DFT results

an adatom of O on free-standing monolayer 2H-WS2; HSE; most stable charge state for E<sub>F</sub> at midgap: 0.00 e; sole stable charge state: 0.00 e
vanadium on W's site beside a vacancy of Se in free-standing monolayer 2H-WSe2; dielectric-dependent range-separated hybrid r2SCAN (remark: a charge is only barely stable); most stable charge state for E<sub>F</sub> at midgap: -1 e; most positive stable charge state: 1 e; minimum stable charge state: -2 e
Ta substituting for Mo in an isolated 2H-MoS<sub>2</sub> monolayer biaxially stretched by 2%; r2SCAN+rVV10; most stable charge state for E<sub>F</sub> at midgap: -1 e
Se-site C in free-standing 2H-MoSe<sub>2</sub> single layer; r2SCAN+rVV10; most stable charge state for E<sub>F</sub> at midgap: 0.00 e